First-principles data

With LDA, we obtain for C₂H₈ClN₅O in P1̄, no. 2 (-4.5% uniaxial deformation along [001]) (remark: doubtful) an average electron effective mass of 5.78 mₑ. With rev-vdW-DF2, we obtain for TiAl3-type Pd₃In in I4/mmm, no. 139 a cell volume per atom of 16.3 A^3/atom. Calculations on SrCaNI in P6₃mc, no. 186 with PBEsol yield an average electron effective mass of 0.64 mₑ. Calculations on TaCo2Al5 in I4/mmm (at 1.5 GPa) with PBEsol yield a spectral reflectance at 589 nm of 55.97 %, a n at 589 nm of 3.652, an Im(ñ) at 589 nm of 3.397, a n at 193 nm of 1.631 and an Im(ñ) at 193 nm of 2.686. With r2SCAN, we obtain for In2CS in I-42d (+4.5% uniaxial strain along [110]) a cell volume per atom of 21.1 A^3/atom. Calculations on SnRe₂S₅Te in P3m1, no. 156 with r²SCAN+D3(BJ) yield a cell volume per atom of 20.5 A^3/atom. With HSE06, we obtain for TaNbInGe in P3̄m1, no. 164 (remark: doubtful: it relaxed to a cell whose proportions differ from the given one's by over 8%) a calculated band gap of 0.00 eV. With HSEsol, we obtain for FePd₅Sb in P4/mmm, no. 123 (-0.75% uniaxial deformation along [110]) a calculated band gap of 0.00 eV. Calculations on Co₃RuAg₆Cu₆ in Pm, no. 6 (+1% uniaxial deformation along [100]) with PBEsol yield a cell volume per atom of 13.5 A^3/atom. With PET-MAD-S 1.6+D3(BJ) (machine-learned potential), we obtain for GeC (germanium carbide) in P3m1, no. 156 (under 4 GPa) a cell volume per atom of 11.6 A^3/atom. Calculations on TiZr₂S₅Se in Cm, no. 8 (-2.25% (001) biaxial strain) with rev-vdW-DF2 yield a median energy of optical transitions of 2.271 eV, an energy relative to the unstrained structure of 6.552 meV/atom and a ⟨σ∥⟩ (tension positive) of -2.129 GPa. Calculations on ScSi₂ (scandium disilicide) in Cmcm, no. 63 (sheared by +4.5% between the [010] and [100] axes) with HSEsol yield a calculated band gap of 0.00 eV.